Calculated properties

Calculations on the (010) monoclinic Cs₂K₂OsO₄ surface (space group C2/m) (thickness t = 6.4 Å) with AM05 (remark: doubtful: it includes the strain energy of another functional's geometry) yield a surface energy σ of 0.4 J m-2. With DFT (PBEsol), we obtain for tetragonal Ba₂TeH₂ (space group I4/mmm) a calculated band gap of 1.6 eV. With PET-OMat-S (machine-learned potential), we obtain for orthorhombic AuAg₅Zn₆ (space group Cmmm) a volume of 16 A^3/atom. Calculations on neutral V_S (site 8 of 9) in a sheet of W₂Mo₃S₉Se (relative to the pure elements, supercell of 30 atoms) with r2SCAN meta-GGA yield a defect formation enthalpy ΔHf of 3.0 eV. Calculations on Pb_Se (site 2 of 2) in orthorhombic SeO₂ (space group Pmc2₁) (doped with 6.25% lead) with GW (G₀W₀@r2SCAN) yield a calculated largest Eg near the Fermi energy of 2.100 eV and a calculated energy gap between occupied and unoccupied states of 1.946 eV. Calculations on the (100) tetragonal UCuBi₂ surface (space group P4/nmm) (thickness t = 4.5 Å) with DFT-LDA (remark: not the ground state; doubtful) yield a work function Φ of 4.6 eV. With LAK, we obtain for neutral V_La in tetragonal LaMn₂Al₂C (space group P4/mmm) (24-atom supercell) a density of electronic states g(E) within roughly 0.4 eV on either side of the Fermi level of 0.493 states/eV per atom, a spin polarization near EF of 8.60 % and a largest atomic spin magnetic moment of 2.900 Bohr magnetons. With HSE06 hybrid DFT, we obtain for neutral V_As in orthorhombic Na₃AlAs₂ (space group Ibam) (48-atom supercell) a calculated largest Eg near the Fermi energy of 0.630 eV, a calculated energy gap between occupied and unoccupied states of 0.527 eV, a total spin moment ms of the cell of 1 Bohr magnetons and a largest atomic spin magnetic moment of 0.060 Bohr magnetons.